compound	case	method	DOS within ~0.2 eV of EF [states/eV per atom]
WCr2	film, in (10-10) orientation,, about 8 Å thick, with vanadium in place of the outermost chromium	DFT (PBEsol)	1.264